{"compound": "Ti3RuOs2", "space_group": "P-3m1", "method": "r2SCAN", "phonon-limited resistivity at 300 K along the best direction in r2SCAN [μΩ cm]": 4.56, "ratio of the highest to the lowest resistivity by direction in r2SCAN": 1.00, "phonon-limited resistivity at 77 K by Ziman's formula in r2SCAN [μΩ cm]": 0.43, "rise of the phonon-limited resistivity with temperature at 300 K in r2SCAN [% per K]": 0.399, "Drude lifetime of the electrons at 300 K [fs]": 55.1, "plasma energy in r2SCAN [eV]": 4.41}
{"compound": "YTe2S", "space_group": "Cmcm", "method": "r2SCAN", "phonon-limited resistivity at 300 K along the best direction in r2SCAN [μΩ cm]": 10.24, "ratio of the highest to the lowest resistivity by direction in r2SCAN": 581.07, "phonon-limited resistivity at 77 K by Ziman's formula in r2SCAN [μΩ cm]": 3.06, "rise of the phonon-limited resistivity with temperature at 300 K in r2SCAN [% per K]": 0.349, "Drude lifetime of the electrons at 300 K in r2SCAN [fs]": 6.8, "plasma energy in r2SCAN [eV]": 6.66}
{"compound": "Dy2Ni2Pb", "space_group": "P4/mbm", "method": "r2SCAN", "phonon-limited resistivity at 300 K along the best direction in r2SCAN [μΩ cm]": 17.21, "ratio of the highest to the lowest resistivity by direction in r2SCAN": 2.22, "phonon-limited resistivity at 77 K by Ziman's formula in r2SCAN [μΩ cm]": 5.53, "rise of the phonon-limited resistivity with temperature at 300 K in r2SCAN [% per K]": 0.345, "Drude lifetime of the electrons at 300 K in r2SCAN [fs]": 10.4, "plasma energy in r2SCAN [eV]": 4.16}
{"compound": "half-Heusler MgPtSb", "space_group": "F-43m", "method": "r2SCAN", "phonon-limited resistivity at 300 K along the best direction in r2SCAN [μΩ cm]": 11.71, "ratio of the highest to the lowest resistivity by direction in r2SCAN": 1.00, "phonon-limited resistivity at 77 K by Ziman's formula in r2SCAN [μΩ cm]": 2.15, "rise of the phonon-limited resistivity with temperature at 300 K in r2SCAN [% per K]": 0.353, "Drude lifetime of the electrons at 300 K in r2SCAN [fs]": 10.6, "plasma energy in r2SCAN [eV]": 6.28}
{"compound": "PrAu2Al3", "space_group": "P6/mmm", "method": "r2SCAN", "phonon-limited resistivity at 300 K along the best direction in r2SCAN [μΩ cm]": 13.50, "ratio of the highest to the lowest resistivity by direction in r2SCAN": 1.10, "phonon-limited resistivity at 77 K by Ziman's formula in r2SCAN [μΩ cm]": 2.66, "rise of the phonon-limited resistivity with temperature at 300 K in r2SCAN [% per K]": 0.357, "Drude lifetime of the electrons at 300 K [fs]": 11.6, "plasma energy in r2SCAN [eV]": 5.42}
{"compound": "NaSrCaAu2", "space_group": "P42/mnm", "method": "r2SCAN", "phonon-limited resistivity at 300 K along the best direction in r2SCAN [μΩ cm]": 23.14, "ratio of the highest to the lowest resistivity by direction in r2SCAN": 1.27, "phonon-limited resistivity at 77 K by Ziman's formula in r2SCAN [μΩ cm]": 5.81, "rise of the phonon-limited resistivity with temperature at 300 K in r2SCAN [% per K]": 0.343, "Drude lifetime of the electrons at 300 K in r2SCAN [fs]": 19.5, "plasma energy in r2SCAN [eV]": 3.06}
{"compound": "CaAg5", "space_group": "P6/mmm", "method": "r2SCAN", "phonon-limited resistivity at 300 K along the best direction in r2SCAN [μΩ cm]": 4.57, "ratio of the highest to the lowest resistivity by direction in r2SCAN": 2.20, "phonon-limited resistivity at 77 K by Ziman's formula in r2SCAN [μΩ cm]": 1.58, "rise of the phonon-limited resistivity with temperature at 300 K in r2SCAN [% per K]": 0.342, "Drude lifetime of the electrons at 300 K in r2SCAN [fs]": 14.5, "plasma energy in r2SCAN [eV]": 6.85}
{"compound": "FeSi-type PtGa", "method": "r2SCAN", "phonon-limited resistivity at 300 K along the best direction in r2SCAN [μΩ cm]": 28.29, "ratio of the highest to the lowest resistivity by direction in r2SCAN": 1.00, "phonon-limited resistivity at 77 K by Ziman's formula [μΩ cm]": 5.50, "rise of the phonon-limited resistivity with temperature at 300 K in r2SCAN [% per K]": 0.349, "Drude lifetime of the electrons at 300 K in r2SCAN [fs]": 15.9, "plasma energy in r2SCAN [eV]": 3.29}